With r2SCAN meta-GGA, we obtain for LiNi₂Si [Fm3̄m] a DOS near EF (about ±0.2 eV) of 0.569 states/eV per atom, an average vF of 5.150 10⁵ m/s, an isotropically averaged Drude plasma energy of 6.986 eV and a product of resistivity and electron mean free path, averaged over directions of 6.298 10⁻¹⁶ Ω m².

Calculations on Hf₂Pd₃Ag [P4mm] (uniaxial [001] strain of +1%, laterally clamped) with DFT (PBEsol) yield a DOS near EF (about ±0.2 eV) of 0.375 states/eV per atom, a strain-induced change in total energy of 1.484 meV/atom and a stress along the uniaxial loading direction (positive for tension) of 2.650 GPa.

Calculations on RhIn₂ [I4/mcm] with HSE06 hybrid DFT (remark: doubtful) yield a DOS near EF (about ±0.2 eV) of 0.410 states/eV per atom.

With rVV10, we obtain for VN2S6 [R3] (+2.25% biaxial strain in the (0001) plane, other dimensions held) a DOS near EF (about ±0.2 eV) of 0.417 states/eV per atom, a strain-induced change in total energy of 7.480 meV/atom and an avg. in-plane stress (+ = tension) of 2.913 GPa.

Calculations on VRh [Cmmm] with r2SCAN meta-GGA yield a DOS near EF (about ±0.2 eV) of 0.596 states/eV per atom and an average vF of 3.102 10⁵ m/s.

Calculations on Cs2HgCl [Cmcm] with DFT (PBEsol) (remark: doubtful) yield a DOS near EF (about ±0.2 eV) of 0.445 states/eV per atom.

With r2SCAN meta-GGA, we obtain for YZn₂Ge [P4/mmm] ((001) biaxial strain, ε = +1.6%) a DOS near EF (about ±0.2 eV) of 0.273 states/eV per atom, an average vF of 9.596 10⁵ m/s, a strain-induced change in total energy of 5.572 meV/atom and an avg. in-plane stress (+ = tension) of 2.927 GPa.

Calculations on Zn₄Cu₂Ga [I4/mmm] (lattice fixed to that of Au₄Cu₂Ga) with DFT-LDA yield a DOS near EF (about ±0.2 eV) of 0.310 states/eV per atom.